Calculated properties

1. YScIr2Ge4 in Immm: r2SCAN meta-GGA permittivity at 633 nm (ε1) 9.5, permittivity at 633 nm (ε2) 15
2. La2ZrIr4Ga3 in P-4m2: r2SCAN meta-GGA permittivity at 633 nm (ε1) 5.1, permittivity at 633 nm (ε2) 17
3. ScCo2B2C in I4/mmm: r2SCAN meta-GGA permittivity at 633 nm (ε1) -1.2, permittivity at 633 nm (ε2) 28
4. Y3PdAu2In3 in P-62m: r2SCAN meta-GGA permittivity at 633 nm (ε1) 0.67, permittivity at 633 nm (ε2) 17
5. NiV2Se4 in C2/m: r2SCAN meta-GGA permittivity at 633 nm (ε1) 6.5, permittivity at 633 nm (ε2) 11
6. MgRh2Sn4 in R-3m: r2SCAN meta-GGA permittivity at 633 nm (ε1) -4.4, permittivity at 633 nm (ε2) 12
7. Mg2Zn17 in R-3m: r2SCAN meta-GGA permittivity at 633 nm (ε1) -29, permittivity at 633 nm (ε2) 34
8. Zn2Ga5Al4 in P-1: r2SCAN meta-GGA permittivity at 633 nm (ε1) -59, permittivity at 633 nm (ε2) 22
9. Sc4Ru2RhGa in R-3m: r2SCAN meta-GGA permittivity at 633 nm (ε1) -2.3, permittivity at 633 nm (ε2) 13
10. Zr2MnIr in P4/mmm: r2SCAN meta-GGA permittivity at 633 nm (ε1) -4.9, permittivity at 633 nm (ε2) 20
11. MgPd2As in Pnma: r2SCAN meta-GGA permittivity at 633 nm (ε1) 3.5, permittivity at 633 nm (ε2) 14
12. Zr2RhPt in Amm2: r2SCAN meta-GGA permittivity at 633 nm (ε1) 1.4, permittivity at 633 nm (ε2) 21